Computed values

According to HSE, the monoclinic SnGe4Si (010) surface (Cm, monoclinic) (6.1-Å-thick slab passivated with hydrogen) has a computed E_gap of 1.94 eV.